According to r²SCAN, CaPdZnSn2 (I-4m2) has a volumetric mass density of 6.55 g/cm³.

According to r²SCAN, Zr5Ga2Si2 (Cmce) (remark: elastically unstable) has a volumetric mass density of 6.22 g/cm³.

At the r2SCAN+rVV10 level, YAuGeTe₃ (P2₁/m, No. 11) (remark: elastically unstable) shows a volumetric mass density of 7.06 g/cm³.

According to r2SCAN+rVV10, LaSn₃S₆ (P2₁/m, No. 11) has a volumetric mass density of 4.78 g/cm³.

According to r²SCAN, CuZn6Ga (P4/mmm) (remark: elastically unstable) has a volumetric mass density of 7.71 g/cm³.

At the r²SCAN level, GdBi4O8 (Cm) shows a volumetric mass density of 8.75 g/cm³.

According to r2SCAN+rVV10, LuPo (Fm-3m) (remark: elastically unstable) has a volumetric mass density of 10.8 g/cm³.

At the r²SCAN level, Sc₂NiPt₃Si₄ (P4̄m2, No. 115) shows a volumetric mass density of 9.00 g/cm³.

At the r2SCAN+U level, CoV₂F₉ (C2, No. 5) shows a volumetric mass density of 3.20 g/cm³.

According to r2SCAN+rVV10, AgCuF5 (Cmcm) has a volumetric mass density of 4.37 g/cm³.

At the r²SCAN level, Mg₄In₂Ga₅ (P2/m, No. 10) shows a volumetric mass density of 5.11 g/cm³.

According to r²SCAN, CeCd₃ (Fm3̄m, No. 225) has a volumetric mass density of 8.15 g/cm³.

At the r²SCAN level, AgV₂O₆ (C2/c, No. 15) (remark: elastically unstable) shows a volumetric mass density of 3.79 g/cm³.

At the r²SCAN level, BaScO(AsO₄) (C2/c, No. 15) (remark: elastically unstable) shows a volumetric mass density of 4.75 g/cm³.

According to r²SCAN, Sr3CuTa2O9 (C2/m) (remark: elastically unstable) has a volumetric mass density of 7.16 g/cm³.

At the r²SCAN level, BaNb₂F₁₁ (Ibam, No. 72) shows a volumetric mass density of 3.74 g/cm³.

At the r2SCAN+rVV10 level, CaBi₂O₄ (R3̄m, No. 166) (remark: elastically unstable) shows a volumetric mass density of 6.82 g/cm³.

At the r²SCAN level, La₂Ni₃CuGa₄ (P4̄m2, No. 115) (remark: elastically unstable) shows a volumetric mass density of 7.52 g/cm³.

At the r²SCAN level, ScZr₂Al₂ (P4/mbm, No. 127) shows a volumetric mass density of 4.49 g/cm³.

According to r²SCAN, BaSr₃Ag (Cm, No. 8) has a volumetric mass density of 3.51 g/cm³.

According to r2SCAN+rVV10, C₂₂H₂₆CdN₄O₆ (C2, No. 5) has a volumetric mass density of 1.72 g/cm³.

At the r²SCAN level, Zr₅Nb₂ (I4/mmm, No. 139) shows a volumetric mass density of 6.99 g/cm³.

At the r²SCAN level, TiFe6Al (P4/mmm) (remark: elastically unstable) shows a volumetric mass density of 6.88 g/cm³.

At the r²SCAN level, La₁₀ZnSi₅ (Fmm2, No. 42) shows a volumetric mass density of 5.81 g/cm³.

According to r2SCAN+rVV10, Ba₃Zn (Cmcm, No. 63) has a volumetric mass density of 4.12 g/cm³.

At the r2SCAN+U level, AgNiRhF₆ (P4₂nm, No. 102) shows a volumetric mass density of 5.39 g/cm³.

According to r2SCAN+rVV10, Ge₂TeSe (Pmc2₁, No. 26) has a volumetric mass density of 5.76 g/cm³.

According to r²SCAN, Ti₂Fe₂RhIrGa₂ (P4̄m2, No. 115) has a volumetric mass density of 10.1 g/cm³.

At the r²SCAN level, WSb2O6 (Aea2) shows a volumetric mass density of 6.77 g/cm³. As measured, WSb2O6 (tungstibite, P21212) has a density of 6.9 g/cm³ (single crystal).

At the r²SCAN level, Cu5As2 (Ibam) shows a volumetric mass density of 8.26 g/cm³. Experimentally, Cu5As2 (koutekite, hexagonal, P63/mmc) has a density of 8.48 g/cm³ (measured specific gravity).

At the r2SCAN+U level, KNiPO₄·H₂O (Pmn2₁, No. 31) shows a volumetric mass density of 3.26 g/cm³.

According to r²SCAN, La₈RhAl₂ (Immm, No. 71) has a volumetric mass density of 6.38 g/cm³.